Simulation summary

Within rVV10, a nanosheet of rhombohedral Zr₂VSe₆ (R3̄) (layer count 1) is found to have a N(E) within ~0.2 eV of E_F of 0.566 states/eV per atom, a spin polarization P close to the Fermi level of 84.92 % and a maximum local spin moment of 1.245 μ_B.
Ga substituting for B in CuHg2BSe4 (I-4) (1 in 5) was studied in r2SCAN+D4, where its theoretical E_gap (HOMO-LUMO) equals 0.031 eV.